Simulation summary

With DFT-r2SCAN, we obtain for a Ta dopant on an Al site (Ta_{Al}) in zincblende AlP (F-43m) (uncharged, 2 unpaired e⁻) a distance from Ta to P (the 4 nearest P) of 2.44 Å and a stretching force constant between Ta and P (the 4 nearest P) of 9.5 eV/Å².